With HSE06, we obtain for I substituting for Se (site 2 of 2) in Y8GaSe4S3 (space group R-3m) (1 in 8) a DOS within ~0.4 eV of EF of 0.298 states/eV per atom.

With SG4, we obtain for copper nickel iridium sulfide (CuNiIrS4) (space group Imma) a DOS within ~0.4 eV of EF of 0.513 states/eV per atom.

With r2SCAN+rVV10, we obtain for Al_{Co} in Heusler FeCo2Ge (1 in 16) a DOS within ~0.4 eV of EF of 0.409 states/eV per atom, a spin polarization near EF of -30.96 %, a total spin magnetic moment of the cell of 47.56 Bohr magnetons and a largest atomic spin magnetic moment of 3.184 Bohr magnetons.

With optB88-vdW, we obtain for yttrium ruthenium iodide (Y7RuI12) (space group R-3) a DOS within ~0.4 eV of EF of 0.488 states/eV per atom.

With HISS, we obtain for RuNiCu (space group P3m1) a DOS within ~0.4 eV of EF of 0.654 states/eV per atom.

Calculations on Ge substituting for Al (site 2 of 2) in Ti4CuAl3 (space group P4/mmm) (1 in 12) with PBEsol yield a DOS within ~0.4 eV of EF of 0.882 states/eV per atom.

Calculations on N_{i}^{×} in Mg14AgIn intermetallic (space group P4/mmm) (32-atom cell) with r2SCAN+SOC yield a DOS within ~0.4 eV of EF of 0.376 states/eV per atom.

With PBEsol, we obtain for Ca4Ag3Bi8 (space group P-4m2) a DOS within ~0.4 eV of EF of 0.569 states/eV per atom.

With HSE06+D3(BJ), we obtain for O_{i}^{×} in Nb2W2S7Te (space group P3m1) (36-atom cell) a DOS within ~0.4 eV of EF of 0.282 states/eV per atom.

With LDA, we obtain for tantalum gallium boride (Ta4GaB) (space group P4/mcc) a DOS within ~0.4 eV of EF of 0.491 states/eV per atom.

Calculations on V_{Y}^{×} in yttrium cobalt silicide (YCo2Si2) (space group I4/mmm) (25-atom cell) with optB88-vdW yield a DOS within ~0.4 eV of EF of 0.583 states/eV per atom.

With r2SCAN, we obtain for barium gallium selenide (Ba2GaSe) (space group P21/m) a DOS within ~0.4 eV of EF of 0.560 states/eV per atom.

With rVV10, we obtain for NbSnS2Se2 (space group P-1) a DOS within ~0.4 eV of EF of 0.403 states/eV per atom.

Calculations on W_{Sn} in tin platinum selenide (SnPtSe4) (space group P-3m1) (1 in 4) with r2SCAN yield a DOS within ~0.4 eV of EF of 0.288 states/eV per atom.

With r2SCAN, we obtain for V_{Cu}^{×} in yttrium copper oxide (YCu3O4) (space group Pm-3n) (32-atom cell) (remark: doubtful: the average over energy may be far from the value at the Fermi level itself, and can even change the other way) a DOS within ~0.4 eV of EF of 0.377 states/eV per atom.

Calculations on Sc2Co7NiAl2 intermetallic (space group Cmm2) (close pair) with HSE06 yield a DOS within ~0.4 eV of EF of 0.329 states/eV per atom, a spin polarization near EF of -1.75 %, a total spin magnetic moment of the cell of 25.05 Bohr magnetons and a largest atomic spin magnetic moment of 1.995 Bohr magnetons.